DFT results

| Compound | System | Functional | Remark | Result |
|---|---|---|---|---|
| H-terminated Ge(111) (one H per surface Ge atom) | etch step (*Ge)GeH3 + *Ge-H → *Ge + *Ge + GeH4(g) (GeH4 leaving, with a neighbour's H; once the site has reacted with 2 H2), periodic slab with a lateral area of 1.25 nm² | r2SCAN+rVV10 | its k-points omit Γ, so the gap may be too wide; may include the relief of strain in an etched pit | highest occupied level of the slab (after the step, with any gaseous product gone, relative to vacuum) -4.78 eV; lowest unoccupied level of the slab (after the step, with any gaseous product gone, relative to vacuum) -4.38 eV |
| α-cristobalite SiO2(101) with 4.9 single silanols per nm² | reaction O-H* + BCl3 + NMe3 → O-BCl2* + NMe3·HCl (first ligand exchange), 1.63 nm² cell | r2SCAN+rVV10 | - | highest occupied level of the slab (before the step, relative to vacuum) -8.31 eV; lowest unoccupied level of the slab (before the step, relative to vacuum) -1.59 eV |